{"compound": "monoclinic hafnium oxide", "system": "complex of a F-on-O substitution and an O-site vacancy, charge -2, spin 1/2, on the O site with 4 Hf at a mean 2.20 Å and the O site with 3 Hf at a mean 2.08 Å, about C1 symmetry, nucleus: Hf with 7 O at 2.06 to 2.23 Å, 3.95 Å from the atom with the most spin", "method": "HSE06 hybrid DFT", "remark": "hardly checked against measurements for such a metal; the orbital term is left out, and may be large; the isotropic part lacks core polarization", "¹⁷⁷Hf A-tensor eigenvalue of smallest magnitude [MHz]": 20.1, "¹⁷⁷Hf HFC principal value Aii (second largest in magnitude) [MHz]": 22.3, "¹⁷⁷Hf HFC principal value Aii (greatest in magnitude) [MHz]": 22.8}